We ran r²SCAN+rVV10 on the etch step CH3F(g) → CH3 (on 1 O) + F (on 1 Al) (CH3F breaking its C-F bond) on adsorbate-free (1-102) surface of alpha-phase Al2O3 (cell area 1.22 nm²) (remark: not checked against measurements) and found that its adsorption energy before reaction (negative if bound) is -0.93 eV and its reaction energy (from the separated reactants to the product) is -1.69 eV.

We ran PBEsol ΔSCF on r²SCAN+rVV10 geometries on a C atom (bonded to 3 H and C; C-C 1.52 Å) of intact adsorbed acetylacetone (enol) on bare β-Ga2O3 (010) surface (adsorption density 0.73 nm⁻²) (remark: its lab check passed, but had no case like this; the surface is metastable, as it has a lower form; at best metastable, as a reacted form is lower; a bond of the surface opens) and found that its core-level C 1s binding energy (from the vacuum level of the adsorbate-free surface, calibrated to one measured line) is 289.96 eV.

When Sc/Mo co-doped tetragonal HfO2 (P42/nmc) with 6.25% Sc and 3.12% Mo on the cation sites (σ = 0, single SQS configuration, Hf29Sc2MoO64) is calculated with DFT (LDA) (remark: not checked against measurements), the shortest edge of the pseudocubic cell is 5.002 Å, the middle edge of the pseudocubic cell is 5.005 Å and the longest edge of the pseudocubic cell is 5.094 Å.

When a F_O-La_Hf pair in polar orthorhombic hafnium oxide (space group Pca2_1) (charge -1, spin 1/2, on the O site with 3 Hf at a mean 2.10 Å, about C1 symmetry, nucleus: Hf with 7 O at 2.05 to 2.25 Å, 3.14 Å from the atom with the most spin) is calculated with r²SCAN on HSE06 geometries (remark: hardly checked against measurements for such a metal; this charge is never the stable one; the electron may be partly the host's own; the orbital term is left out, and may be large; the isotropic part lacks core polarization), the isotropic ¹⁷⁷Hf hyperfine coupling a is -3.16 MHz and the axial ¹⁷⁷Hf hyperfine coupling b (A∥ = a + 2b) is 7.59 MHz.

When an In_Sn-Nb_Sn pair in rutile tin dioxide (charge +1, spin 1/2, about Cs symmetry, nucleus: Sn with 6 O at 1.99 to 2.16 Å, 2.16 Å from the atom with the most spin) is calculated with r²SCAN on HSE06 geometries, the net spin on the atom (in its Voronoi cell) is -0.007 electrons.

When MoO(OH)I2* → MoO2I2* + H* on Mo(111) is calculated with harmonic transition-state theory on r²SCAN+rVV10//rev-vdW-DF2 (remark: the same calculation in rev-vdW-DF2 missed its lab check on barriers), the log10 of the forward rate constant in s⁻¹ (200 °C) is 0.4, the log10 of the forward rate constant in s⁻¹ (300 °C) is 2.5 and the log10 of the forward rate constant in s⁻¹ (400 °C) is 4.0.

We ran HSE06 ΔSCF on an In atom (bonded to 4 O at 2.05 to 2.14 Å and 1 Cl at 2.55 Å; bonded to the added Cl; 1.4 Å into the amorphous InGaZnO4 from the interface) at an O vacancy with added Cl (charge +1; 0.4 Å into the amorphous SiO2 from the interface) in a stack of amorphous SiO2 on an amorphous InGaZnO4 substrate (structural model 2) (remark: atoms' shifts narrowly missed their lab check; one small model of the interface; includes a wider rearrangement of the stack) and found that its core-level In 3d binding-energy shift (relative to the same atom without the defect) is 0.63 eV.

We ran DD-PBE0 on HSE06 geometries on a N_As-H_i pair in zinc-blende gallium arsenide (charge 0, spin 1/2, about C3v symmetry, nucleus: Ga with 4 As at 2.44 to 2.45 Å, 3.9 Å from the atom with the most spin, mean of 3 alike) (remark: the isotropic part lacks core polarization) and found that its isotropic ⁶⁹Ga hyperfine coupling a is 127 MHz and its axial ⁶⁹Ga hyperfine coupling b (A∥ = a + 2b) is 5.37 MHz.

When the band of the Si-H stretch of SiH bonded to three Si (5 modes per cell) at the reacting site before the step Si-H* + Hf(MeCp)2Me(OMe) → Si-Hf(MeCp)2(OMe)* + CH4 on Si(100)-(2×1), with one H on each dimer atom (1.2 nm² cell) is calculated with rev-vdW-DF2, the harmonic wavenumber (intensity-weighted mean) is 2083 cm-1.

We ran optB88-vdW on rev-vdW-DF2 geometries on an ordered monolayer of the alkyne C20H38 (R-C≡CH → RCC* + ½ H2, R = octadecyl) on bare Rh(111) substrate (molecular coverage 5.36 nm⁻², 1 per periodic cell) (remark: not checked against measurements) and found that its reaction energy per molecule (from the uncoated surface and the gas, negative if favourable) is -3.84 eV.

When polar orthorhombic (Pca21) Hf0.5Zr0.5O2 with uncompensated vacancies on 3.12% of the O sites ((001) film at -2% biaxial strain, one quasi-random Hf16Zr16O62 cell, uniform polarization reversal through the tetragonal structure) is calculated with r²SCAN+rVV10, the volume per cation site (at the transition state) is 32.58 Å³ and the calculated band gap (at the transition state) is 1.4 eV.

We ran HSE06 on r²SCAN geometries on an O atom (bonded to 3 In and 1 Ga; 2.88 Å from the defect) at interstitial H (charge +1; as a hydroxyl; nearest metals Ga at 2.4 Å, In at 2.5 Å, Ga at 2.5 Å, Ga at 2.8 Å and Ga at 3.0 Å) in amorphous In-Ga-Zn oxide (In:Ga:Zn = 2:3:1) (remark: such values missed their lab check; a learned potential made the glass; includes a lasting rearrangement of the glass) and found that its quadrupole coupling C_Q of ¹⁷O is -3.09 MHz.

We ran RPBE on C segregant at the Σ3 (111)[1-10] STGB in bcc Ta (1 solute atom per 0.76 nm²) (remark: the same calculation in r2SCAN missed its lab check) and found that its segregation energy from an interstitial site in bulk Ta (negative if bound) (most stable site) is -0.77 eV.

We ran optB88-vdW//rev-vdW-DF2 on HF adsorbed on Si-terminated Mo3Si(110) precovered with 8.9 F per nm² (1.35 nm² cell) (remark: the same calculation in rev-vdW-DF2 missed its lab check on clean surfaces; the surface itself rearranges) and found that its adsorption energy (negative if bound) is -0.91 eV.

When Ni30Al45O25 in amorphous form (formed by rapid cooling of the melt) is calculated with DFT-PBEsol (remark: its elements have begun to separate, so it may depend on the cell's size; a learned potential made the glass), the shortest distance from O to the nearest O is 2.40 Å, the shortest distance from O to the nearest Ni is 1.98 Å, the shortest distance from O to the nearest Al is 1.71 Å, the shortest distance from Ni to the nearest Ni is 2.18 Å, the shortest distance from Ni to the nearest Al is 2.23 Å and the shortest distance from Al to the nearest Al is 2.53 Å.

We ran HISS on a Mg_Si-P_Si pair in α-quartz silica (space group P3_221) (N↑ − N↓ equivalent to 0 μB at q = +1 and 1 μB at q = 0, higher-lying local minimum at q = 0) (remark: it has rearranged away from the named sites; a lower electronic state was found; one vibration describes it poorly; from an extrapolated curve; such barriers missed their lab check, and real ones can be far lower) and found that its classical capture barrier from the configuration-coordinate curves (electron capture at charge +1) is 0.08 eV.